Cd4SeSn2Te5 (space group P3m1) was studied in LDA, where its DOS within ~0.4 eV of EF equals 0.234 states/eV per atom.

Fe4SbAs (space group Imma) was studied in HSE, where its DOS within ~0.4 eV of EF equals 0.333 states/eV per atom, its spin polarization near EF equals -24.22 % and its max. atomic spin moment ms equals 3.239 Bohr magnetons.

Within GGA-PBEsol, MnNb2 (space group I4/mcm) is found to have a DOS within ~0.4 eV of EF of 1.289 states/eV per atom, a spin polarization near EF of -0.44 % and a max. atomic spin moment ms of 0.553 Bohr magnetons.

Within r²SCAN-L, Al4Pb4Sc3Y (space group Cm) (on the lattice of YSc3Al4Ge4) is found to have a DOS within ~0.4 eV of EF of 0.344 states/eV per atom.

Within LDA, Ca2NiPd (space group Immm) is found to have a DOS within ~0.4 eV of EF of 0.434 states/eV per atom.

HfIn3N4 (space group Pm-3m) was studied in LDA, where its DOS within ~0.4 eV of EF equals 0.247 states/eV per atom and its mixing energy relative to HfN and InN in the Fm-3m structure equals 165.6 meV atom⁻¹.

Al3PtRh2 (space group P4/mmm) was studied in GGA-PBEsol, where its DOS within ~0.4 eV of EF equals 0.420 states/eV per atom and its highest phonon frequency at q = 0 for the cell used in the calculation equals 358.8 cm⁻¹.

Within HSE, Ni6BiSb (space group Cmmm) (remark: doubtful: it relaxed to a cell whose proportions differ from the given one's by over 8%) is found to have a DOS within ~0.4 eV of EF of 0.483 states/eV per atom, a highest phonon frequency at q = 0 for the cell used in the calculation of 246.4 cm⁻¹ and a mixing energy relative to Ni3Sb and Ni3Bi in the I4/mmm structure of 2.198 meV atom⁻¹.

Within OFR2, Cu2Hf5Rh4Zr (space group I4/mmm) is found to have a DOS within ~0.4 eV of EF of 0.760 states/eV per atom and a mixing energy relative to Hf3Rh2Cu and Zr3Rh2Cu in the P4/mmm structure of 7.603 meV atom⁻¹.

Within GGA-PBEsol, AsNiSe (space group Pmn21) is found to have a DOS within ~0.4 eV of EF of 0.491 states/eV per atom, an isotropic shear modulus μ (Hill approximation) of 52.86 GPa, a VRH-averaged elastic modulus E of 138.3 GPa, a highest phonon frequency at q = 0 for the cell used in the calculation of 265.6 cm⁻¹, a VRH Poisson's ratio of 0.308 and a vL (polycrystal) of 5.192 km s⁻¹.

BaNi4Si4Sr3 (space group I4mm) (at 1 GPa) was studied in r²SCAN, where its DOS within ~0.4 eV of EF equals 0.639 states/eV per atom.

Al2RuSc2Ti (space group I4mm) was studied in GGA-PBEsol, where its DOS within ~0.4 eV of EF equals 0.527 states/eV per atom, its isotropic shear modulus μ (Hill approximation) equals 62.77 GPa, its VRH-averaged elastic modulus E equals 159.1 GPa, its highest phonon frequency at q = 0 for the cell used in the calculation equals 357.9 cm⁻¹, its mixing energy relative to Sc3RuAl2 and Ti3RuAl2 in the P4/mmm structure equals 8.641 meV atom⁻¹ and its VRH Poisson's ratio equals 0.267.

CuNi2 (space group P-3m1) was studied in mBEEF, where its DOS within ~0.4 eV of EF equals 0.916 states/eV per atom, its spin polarization near EF equals -65.43 % and its max. atomic spin moment ms equals 0.717 Bohr magnetons.

CrNiSe2 (space group P-31m) (on the lattice of TiCrSe2) was studied in GGA-PBEsol, where its DOS within ~0.4 eV of EF equals 0.669 states/eV per atom, its spin polarization near EF equals 20.92 % and its max. atomic spin moment ms equals 3.207 Bohr magnetons.

Within vdW-DF3-opt2, Sc4Ga3Si5 (space group Cm) is found to have a DOS within ~0.4 eV of EF of 0.496 states/eV per atom.

S6Te2TiW3 (space group P3m1) was studied in BEEF-vdW, where its DOS within ~0.4 eV of EF equals 0.197 states/eV per atom.